Computed values

According to PBE, Ti2IrPtSi4 in Pm (-1.5% isotropic strain within the (100) plane) has an electronic density of states near the Fermi level (within about 0.2 eV) of 0.398 states/eV per atom.
According to MACE-MPA-0 (machine-learned potential), PdFeCoNi in Pmm2 has a bulk elastic modulus of 164 GPa.
According to GFN1-xTB (tight binding), 2H-SiC in P63mc (-2.25% uniaxial strain along [11-20]) has a CBM effective mass of 0.55 mₑ. When unstrained SiC (alpha, wurtzite, P63mc) is measured, the electron mass is 0.6 m_e (300 K).
At the PBEsol level, Cd5Zn2SSe6 in R3m shows a calculated E_g (direct) of 0.558 eV.
At the PBEsol level, TiNbSi2 in Pmm2 shows an average volume per atom of 14.9 Å3/atom.
According to SevenNet-l3i5 (machine-learned potential), CoRuCuAl in I-4m2 (remark: doubtful: it relaxed to a cell whose proportions differ from the given one's by over 8%) has a modulus of rigidity (Hill average) of 36.51 GPa, an E_VRH of 102.8 GPa, an elastic stiffness c11 of 223.8 GPa, an elastic stiffness c12 of 211.2 GPa, an elastic stiffness c13 of 155.7 GPa and an elastic stiffness c33 of 211.2 GPa.
At the PBE level, Pt2Rh in P-3m1 shows an electronic density of states near the Fermi level (within about 0.2 eV) of 1.919 states/eV per atom and an average band velocity magnitude at E_F of 3.505 10⁵ m/s.
At the HSEsol level, BaSc2HfO6 in R32 shows a calculated band gap of 4.17 eV.
According to PBE, TaTiO4 in Cmmm has a density of 7.071 g/cc, a ⟨d_NN⟩ of 2.018 angstrom, an a of 6.678 angstrom, a b-axis length of 6.815 angstrom, a unit-cell parameter c of 3.022 angstrom and a mean Ti-site bond distance (CN = 6) of 2.024 angstrom.
According to PW91, LaCuOS in P4/nmm has a direction-averaged hole mass m_h (harmonic mean) of 0.805 mₑ.
According to PET-OMAD-S (machine-learned potential), a sheet of PtTe2 (+1% biaxial strain in its plane) has a lowest zone-center optical phonon frequency (negative if imaginary) of 130.5 cm-1.
According to PBE+D3(BJ), ZrSnS2Se2 in P2/m (+3% biaxial strain in the (100) plane) (remark: doubtful: the average over energy may be far from the value at the Fermi level itself, and can even change the other way) has an electronic density of states near the Fermi level (within about 0.2 eV) of 0.202 states/eV per atom.